Simulation summary

r2SCAN gives a neutral Fe-on-Pd antisite (site 1 of 4) in Mg2FePd9 (P4/mmm) (48-atom cell) a near-Fermi-level density of states (DOS, window half-width ≈ 0.4 eV) of 0.737 states/eV per atom, a DOS spin polarization near E_F of -19.35 %, a total magnetic moment per cell of 21.83 Bohr magnetons and a maximum site-projected spin moment of 3.513 Bohr magnetons.

r2SCAN gives La6PdIn2 (P-62m) an average volume per atom of 32 Å³/atom.

r2SCAN gives the (11-20) CoCuIn₃ surface (P3m1) (4.4 Å thick) a surface energy per unit area of 1.0 J/m^2.

PBEsol gives SrZn2Al5 (Immm) an average volume per atom of 19 Å³/atom.